DFT results

* a free-standing (001) film of 12 cation layers cut from polar orthorhombic (Pca21) Hf0.5Zr0.5O2, polar axis c, Hf and Zr in alternate planes, 1×2 cell, with 1 × (O²⁻ added on the positive face and O²⁻ taken off on the negative face) per 53 Å² cell: r2SCAN+rVV10 (remark: not checked against measurements) mean cation q_Bader (cation layer 7 from the +P face) 2.67 e, mean cation q_Bader (cation layer 8 from the +P face) 2.67 e, mean cation q_Bader (cation layer 9 from the +P face) 2.67 e, mean cation q_Bader (cation layer 10 from the +P face) 2.67 e, mean cation q_Bader (cation layer 11 from the +P face) 2.65 e, mean cation q_Bader (cation layer 12 from the +P face) 2.57 e
* an O vacancy in amorphous In-Ga-Zn oxide (In:Ga:Zn = 3:1:2), mean over O sites bonded to 1 In + 1 Ga + 1 Zn: r²SCAN (remark: a learned potential made the glass; not checked against measurements) E − ⟨E⟩ over O sites at q = +2 0.08 eV
* CH₃C(CH₂)N* dissociation to CH₃C(CH)N* + H* at the (111) surface of nickel: RPBE//rev-vdW-DF2 (remark: not checked against measurements) surface reaction energy ΔE, each adsorbate in its own cell 0.09 eV
* alpha-quartz silicon(IV) oxide, Al_Si defect, net spin moment: 2 μB for charge +1, 1 μB for charge 0: r²SCAN (remark: one charge would lose its carrier to a band; depends on the cell's size; such energies were too low in their lab check) photon energy of vertical emission on electron capture at charge +1, if radiative 6.39 eV, vertical photoionization energy for hole emission from charge state +1 0.22 eV
* elementary step CO₂* + * → CO* + O* on TaSi₂(101̄2) with Si termination: RPBE//rev-vdW-DF2 (remark: the surface itself rearranges; the reactant is unbound in this method, so this means little) E_a from the adsorbed reactant 0.26 eV
* amorphous multicomponent oxide with In, Ga and Zn cations in a mole ratio of 1:3:2, Ga atom (bonded to 4 O; 3.49 Å from the defect) at interstitial H (charge -1; as H on metal; nearest metals Zn at 1.7 Å, In at 1.8 Å, Ga at 2.8 Å, In at 3.2 Å and Zn at 3.2 Å): HSE06 on r2SCAN geometries (remark: such values missed their lab check; a learned potential made the glass; the structure isn't a minimum in HSE06; usually not the lowest form at this charge) nuclear quadrupole coupling constant C_Q of ⁷¹Ga 20.2 MHz
* MeCpH adsorbed on Ru(0001), MeCpH: 1-methylcyclopentadiene: detailed balance with unit sticking on rev-vdW-DF2 (remark: this method missed its lab check on binding energies) log10 of the thermal desorption rate constant k_des in s⁻¹ at 200 °C -6.9, log10 of the thermal desorption rate constant k_des in s⁻¹ at 300 °C -2.5, log10 of the thermal desorption rate constant k_des in s⁻¹ at 400 °C 0.6
* Te-site F in free-standing 2H-WTe₂ single layer: rev-vdW-DF2 (remark: such values missed their lab check) (-/2-) CTL above the VBM 1.76 eV, (-/2-) CTL below the CBM -0.66 eV, ε(-1/-2) − E_vac -3.14 eV